Calculated properties

zinc-blende SiC, In-on-C substitution (InC), 1 × 10^20 defects per cm^3, each with charge +1 and 2 unpaired electrons, no phonon scattering by free carriers; PBEsol (partly with r2SCAN force constants) + T-matrix and Boltzmann transport (remark: the same calculation in r2SCAN missed its lab check on dopants that give free carriers; the defect's scattering is probably a little low; leaves out scattering by the defect's spin or reorientation; may not be converged in the phonon mesh; rough, as its electronic state depends on the k-points); lattice thermal conductivity suppression (1 − κL/κL,0) at 300 K 73 %; increase in thermal resistivity at 300 K 5.6 m K/kW
beta-Si3N4 (P63/m), Se on N's site, 2c (on the threefold axis) N site, charge -1, no free-carrier scattering, 1e20 defects/cm³, averaged over directions; r2SCAN + T-matrix and Boltzmann transport (remark: this method missed its lab check on dopants that give free carriers; the defect's scattering is probably a little low; may not be converged in the phonon mesh; this method makes the pure crystal's conductivity far too high; a defect's relative effect may be much too large); lattice thermal conductivity suppression (1 − κL/κL,0) at 300 K 64 %
α-Al₂O₃, Bi on the Al site, charge state +2, free-carrier scattering neglected, defect concentration 1 × 10²⁰ cm⁻³, directionally averaged; HSE06 (partly with r2SCAN force constants) + T-matrix and Boltzmann transport (remark: the same calculation in r2SCAN missed its lab check on dopants that give free carriers; the defect's scattering is probably a little low; may not be converged in the phonon mesh); lattice thermal conductivity suppression (1 − κL/κL,0) at 300 K 36 %; increase in thermal resistivity at 300 K 15 m K/kW